With DFT-r2SCAN, we obtain for Al₂SiO₅ (P-1, #2) a bulk modulus of 168 GPa. As measured, Al2SiO5 (sillimanite, Pnma) has a bulk modulus of 171 GPa (isothermal, K' refined as 4(3)).
Calculations on Sn₂Rh (I4/mcm, #140) with DFT-r2SCAN yield a bulk modulus of 123 GPa.